{"formula": "Bi₄GeSe₄", "sg": "P3̄m1", "xc": "r2SCAN+rVV10", "shear modulus G [GPa]": 20, "Young's modulus [GPa]": 52}
{"formula": "GePtSb", "sg": "P2/m", "xc": "DFT-r2SCAN", "shear modulus G [GPa]": 41, "Young's modulus [GPa]": 110}
{"formula": "TaZn₆Zr", "sg": "P4/mmm", "xc": "DFT-r2SCAN", "shear modulus G [GPa]": 63, "Young's modulus [GPa]": 162}
{"formula": "CoIn₂Zr₆", "sg": "P6̄2m", "xc": "DFT-r2SCAN", "shear modulus G [GPa]": 52, "Young's modulus [GPa]": 135}
{"formula": "BiCaTl₂", "sg": "P4/mmm", "xc": "r2SCAN+rVV10", "shear modulus G [GPa]": 15, "Young's modulus [GPa]": 41}
{"formula": "Ga₈Ir₄Sc₃", "sg": "Fm3̄m", "xc": "DFT-r2SCAN", "shear modulus G [GPa]": 64, "Young's modulus [GPa]": 169}
{"formula": "Co₈Pt", "sg": "I4/mmm", "xc": "DFT-r2SCAN", "shear modulus G [GPa]": 102, "Young's modulus [GPa]": 262}
{"formula": "Heusler Co2ZrSn", "sg": "Fm-3m", "xc": "DFT-r2SCAN", "shear modulus G [GPa]": 87, "Young's modulus [GPa]": 222}